Simulation summary

WTaC2 in P4/mmm (+2.4% (001) biaxial strain) was studied in DFT-PBE (remark: doubtful), where its energy relative to the unstrained cell equals 30.34 meV/atom. GeSi3O8 in P2/m ([100] axis strained uniaxially by -1.6%) was studied in rigid-ion Morse (force field), where its energy relative to the unstrained cell equals 2.548 meV/atom and its uniaxial stress, positive in tension equals -6.008 GPa. Within rVV10, PtHfS4 in P2/m (-1.5% (100) biaxial strain) is found to have an energy relative to the unstrained cell of 4.520 meV/atom and a mean in-plane stress, positive in tension of -2.209 GPa. In3P2As in P3m1 (-2% (0001) biaxial strain) was studied in SevenNet-0 (machine-learned potential), where its energy relative to the unstrained cell equals 7.465 meV/atom and its mean in-plane stress, positive in tension equals -2.196 GPa. A 2D form of Mo2SSe3 (both in-plane lattice constants changed by +0.75%) was studied in CHGNet 0.3.0 (machine-learned potential), where its energy relative to the unstrained cell equals 1.507 meV/atom and its mean in-plane stress, positive in tension equals 1.004 N/m. Within DFT (r2SCAN), Fe3RhN in Pm-3m (+1.6% biaxial strain in the (111) plane) (remark: doubtful) is found to have an energy relative to the unstrained cell of -1.190 meV/atom and a mean in-plane stress, positive in tension of -0.503 GPa. ZnTe in F-43m ([110] axis strained uniaxially by -1.5%) was studied in DFT-PBE, where its energy relative to the unstrained cell equals 1.276 meV/atom and its uniaxial stress, positive in tension equals -0.934 GPa. Within r2SCAN+D3(BJ)-ATM, TiZrCaSrO6 in P-42c ([001] axis strained uniaxially by -1%) is found to have an energy relative to the unstrained cell of 1.257 meV/atom and a uniaxial stress, positive in tension of -3.270 GPa. SnCSi2O8 in C2 (-1.5% (010) biaxial strain) was studied in CHGNet 0.3.0 (machine-learned potential), where its energy relative to the unstrained cell equals 1.144 meV/atom and its mean in-plane stress, positive in tension equals -0.952 GPa. Within PET-OMAD-S+D3(BJ) (machine-learned potential), AlInN2 in Cm (ε = +3.6% along [010], all other strain components zero) is found to have an energy relative to the unstrained cell of 13.36 meV/atom and a uniaxial stress, positive in tension of 9.193 GPa. Ga3InTeSe3 in P3m1 (-1.6% (0001) biaxial strain) was studied in PET-OMAD-S+D3(BJ) (machine-learned potential), where its energy relative to the unstrained cell equals 4.139 meV/atom and its mean in-plane stress, positive in tension equals -1.689 GPa. Within GFN1-xTB (tight binding), In2PAs in P-4m2 (+1% (001) biaxial strain, out-of-plane dimension fixed) is found to have an energy relative to the unstrained cell of 2.125 meV/atom and a mean in-plane stress, positive in tension of 1.219 GPa. Co2NiSiGe in P3m1 ([11-20]–[0001] shear strain: +6.75%) was studied in PET-MAD-S 1.6 (machine-learned potential), where its energy relative to the unstrained cell equals 11.04 meV/atom and its shear stress equals 4.323 GPa. Within PET-OMAD-S (machine-learned potential), a 2D form of WNbTe4 (both in-plane lattice constants changed by +3%) is found to have an energy relative to the unstrained cell of 15.54 meV/atom and a mean in-plane stress, positive in tension of 2.184 N/m. Within PET-OMat-S (machine-learned potential), TaNb2CO2 in Cm (+0.5% uniaxial strain along [010]) is found to have an energy relative to the unstrained cell of 0.289 meV/atom and a uniaxial stress, positive in tension of 1.606 GPa. Within PET-OMat-S+D3(BJ) (machine-learned potential), Cd2MgTe3 in P3m1 (+1% (0001) biaxial strain) is found to have an energy relative to the unstrained cell of 1.314 meV/atom and a mean in-plane stress, positive in tension of 0.617 GPa. SnZnCu2Se4 in I-42m ([100] axis strained uniaxially by -1.6%) was studied in PET-MAD-S 1.6+D3(BJ) (machine-learned potential), where its energy relative to the unstrained cell equals 0.656 meV/atom and its uniaxial stress, positive in tension equals -0.580 GPa. Within EAM (force field), Al10MoW in P312 (-2% (0001) biaxial strain) is found to have an energy relative to the unstrained cell of 6.520 meV/atom and a mean in-plane stress, positive in tension of -3.278 GPa. Within PW91, BaSb2O6 in P-31m (+2.4% (0001) biaxial strain) is found to have an energy relative to the unstrained cell of 13.28 meV/atom and a mean in-plane stress, positive in tension of 5.170 GPa. FeCoBaAs2 in I-4m2 (+1% (001) biaxial strain) was studied in MACE-MPA-0 (machine-learned potential), where its energy relative to the unstrained cell equals 0.903 meV/atom and its mean in-plane stress, positive in tension equals 0.730 GPa. Within PBE+D3(BJ), SnSSe in C2/m (+0.5% uniaxial strain along [010]) is found to have an energy relative to the unstrained cell of 0.183 meV/atom and a uniaxial stress, positive in tension of 0.486 GPa. Ta2Mo2S7Se in P3m1 (+1.5% biaxial strain in the (0001) plane) was studied in PBE+D3(BJ), where its energy relative to the unstrained cell equals 6.270 meV/atom and its mean in-plane stress, positive in tension equals 3.756 GPa. Within MACE-MPA-0 (machine-learned potential), Ni3La7 in P63mc (+1% (10-10) biaxial strain) is found to have an energy relative to the unstrained cell of 0.891 meV/atom and a mean in-plane stress, positive in tension of 0.496 GPa. Within DFT (r2SCAN), rock-salt TaC in Fm-3m (-2.4% (001) biaxial strain) (remark: doubtful) is found to have an energy relative to the unstrained cell of 34.27 meV/atom.